{"formula": "Ru2CuNi", "sg": "Pmmm", "xc": "LAK", "remark": "doubtful: it includes the strain energy of another functional's geometry", "energy of formation [eV per atom]": 0.3}
{"formula": "hexagonal Ta2NbN3", "sg": "P-6", "xc": "MACE-MPA-0 (machine-learned potential)", "energy of formation [eV per atom]": -1.0}
{"formula": "tetragonal Zn2Bi", "sg": "I4_1/amd", "xc": "LDA", "remark": "doubtful: it includes the strain energy of another functional's geometry", "energy of formation [eV per atom]": 0.2}
{"formula": "hexagonal MoC2", "sg": "P6_3/mmc", "xc": "vdW-DF", "remark": "doubtful: it includes the strain energy of another functional's geometry", "energy of formation [eV per atom]": 1.0}